compound, space group, system, theory, remark, result
B2 Hf2 W1, #127, constrained to the Ta2WB2 lattice, vdW-DF-cx, -, density of states within about 0.2 eV of the Fermi energy 0.418 states/eV per atom
Ga1 Si1 Sr1 Zn2, #107, "+2.4% strain along [100], no Poisson relaxation", optB86b-vdW, -, density of states within about 0.2 eV of the Fermi energy 0.263 states/eV per atom
TaVWRu, P4mm, -4.5% uniaxial strain along [110], r²SCAN, -, density of states within about 0.2 eV of the Fermi energy 0.424 states/eV per atom; average v_F 3.650 10⁵ m/s; strain energy 26.80 meV atom⁻¹; axial stress under uniaxial loading (tensile positive) -12.38 GPa
CaPd3Au2, P6/mmm, -, HISS, -, density of states within about 0.2 eV of the Fermi energy 0.274 states/eV per atom
Au2 Bi1 Ge2 Sb1, #6, "+1% strain along [001], no Poisson relaxation", r²SCAN, -, density of states within about 0.2 eV of the Fermi energy 0.439 states/eV per atom
Ni1 Sc1 Sn1, #216, -, LDA, -, density of states within about 0.2 eV of the Fermi energy 1.064 states/eV per atom; average v_F 2.801 10⁵ m/s; G_Hill 46.97 GPa; isotropic Young's modulus in the Voigt–Reuss–Hill (VRH) scheme 124.0 GPa; single-crystal elastic constant C11 203.5 GPa; single-crystal elastic constant C12 71.06 GPa
CsKSbF6, P3m1, on the lattice of CsKBiF6, HSE06, -, density of states within about 0.2 eV of the Fermi energy 0.435 states/eV per atom
Ca1 Ga3 Li1 Ru1, #160, "biaxial ε_∥ = -0.75%, (0001) plane", r²SCAN, -, density of states within about 0.2 eV of the Fermi energy 0.572 states/eV per atom; strain energy 0.904 meV atom⁻¹; average in-plane stress (σ_xx + σ_yy)/2 (tensile > 0) -1.135 GPa
Cu2 Sn3, #164, -, r²SCAN, -, density of states within about 0.2 eV of the Fermi energy 0.381 states/eV per atom
Al5 Ru1, #123, -, rMS-RPBEl, -, density of states within about 0.2 eV of the Fermi energy 0.302 states/eV per atom
Ca1 O3 Ta1, #161, -, HSE06, -, density of states within about 0.2 eV of the Fermi energy 0.253 states/eV per atom
Ge1 Ta1 Y1, #129, constrained to the YZrGe lattice, r2SCAN+SOC, -, density of states within about 0.2 eV of the Fermi energy 0.929 states/eV per atom
N4 Ta2 Ti1 V1, #99, -, r2SCAN+rVV10, -, density of states within about 0.2 eV of the Fermi energy 0.499 states/eV per atom
Ti1 V3, #63, -, LDA, -, density of states within about 0.2 eV of the Fermi energy 1.704 states/eV per atom
Al1 Au3, #71, -, GGA-PBEsol, -, density of states within about 0.2 eV of the Fermi energy 0.228 states/eV per atom; average v_F 9.659 10⁵ m/s; Drude plasma energy ħω_p averaged over directions 6.566 eV; mean ρ_0 × λ over crystal directions 12.55 10⁻¹⁶ Ω m²
In2 S1 Y2, #166, -, HISS, -, density of states within about 0.2 eV of the Fermi energy 0.474 states/eV per atom
Co1 Mn1 Ni2, #166, -, GGA-PBEsol, -, density of states within about 0.2 eV of the Fermi energy 1.386 states/eV per atom; average v_F 2.826 10⁵ m/s; spin polarization near the Fermi level -26.27 %; G_Hill 125.8 GPa; isotropic Young's modulus in the Voigt–Reuss–Hill (VRH) scheme 323.5 GPa; single-crystal elastic constant C11 452.9 GPa
Ag1 Ti2, #139, -, GAM, -, density of states within about 0.2 eV of the Fermi energy 0.771 states/eV per atom; average v_F 2.993 10⁵ m/s
Ba4 Ge1 P1, #123, under +3.6% shear between [110] and [001], HSE06, -, density of states within about 0.2 eV of the Fermi energy 0.547 states/eV per atom; strain energy 1.313 meV atom⁻¹; shear stress 0.289 GPa
Ge2 La2 S1, #166, -, r²SCAN, -, density of states within about 0.2 eV of the Fermi energy 0.334 states/eV per atom
Zr3Cu, P4/mmm, -, HISS, -, density of states within about 0.2 eV of the Fermi energy 0.507 states/eV per atom
Ni1 Pt3 Ta6, #38, "biaxial ε_∥ = -0.75%, (100) plane", r²SCAN, -, density of states within about 0.2 eV of the Fermi energy 0.745 states/eV per atom; strain energy 2.191 meV atom⁻¹; average in-plane stress (σ_xx + σ_yy)/2 (tensile > 0) -3.116 GPa
C2 Ga1 Si1 Ti4, #187, -, HISS, -, density of states within about 0.2 eV of the Fermi energy 0.268 states/eV per atom
BaCuGe3, I4mm, -, vdW-DF2, -, density of states within about 0.2 eV of the Fermi energy 0.329 states/eV per atom
Nb5Mo, P4/mmm, -, r²SCAN, -, density of states within about 0.2 eV of the Fermi energy 1.134 states/eV per atom; Drude plasma energy ħω_p averaged over directions 7.560 eV; ω_p (basal plane) 7.935 eV; c-axis Drude plasma frequency 6.746 eV; mean ρ_0 × λ over crystal directions 5.508 10⁻¹⁶ Ω m²; ρλ perpendicular to the c-axis 4.963 10⁻¹⁶ Ω m²
MgCuP, P-62m, -, vdW-DF3-opt1, -, density of states within about 0.2 eV of the Fermi energy 0.035 states/eV per atom
Ni1 Ru2, #164, -, r²SCAN, -, density of states within about 0.2 eV of the Fermi energy 1.351 states/eV per atom; average v_F 3.764 10⁵ m/s; Drude plasma energy ħω_p averaged over directions 7.531 eV; ω_p (basal plane) 8.111 eV; c-axis Drude plasma frequency 6.211 eV; mean ρ_0 × λ over crystal directions 4.370 10⁻¹⁶ Ω m²
Ag4 Sc1 Y1, #12, "+1.5% (010) biaxial strain, out-of-plane dimension fixed", r2SCAN+SOC, -, density of states within about 0.2 eV of the Fermi energy 0.393 states/eV per atom; strain energy 5.420 meV atom⁻¹; average in-plane stress (σ_xx + σ_yy)/2 (tensile > 0) 2.814 GPa
Ni5Al3, Cmmm, +2% biaxial strain in the (100) plane, r2SCAN+rVV10, -, density of states within about 0.2 eV of the Fermi energy 0.512 states/eV per atom; strain energy 4.597 meV atom⁻¹; average in-plane stress (σ_xx + σ_yy)/2 (tensile > 0) 2.384 GPa
Al2 La1 Pt2 Sc1, #164, at p = 8 GPa, vdW-DF3-opt1, -, density of states within about 0.2 eV of the Fermi energy 0.577 states/eV per atom
C2 Mn3 Sn2 V1, #156, -, optPBE-vdW, -, density of states within about 0.2 eV of the Fermi energy 0.541 states/eV per atom; spin polarization near the Fermi level -40.60 %; largest single-site spin moment (m_max) 2.099 μ_B
Y2HfNiCu2Al3, Amm2, -, LDA, doubtful: it relaxed to a cell whose proportions differ from the given one's by over 8%, density of states within about 0.2 eV of the Fermi energy 0.624 states/eV per atom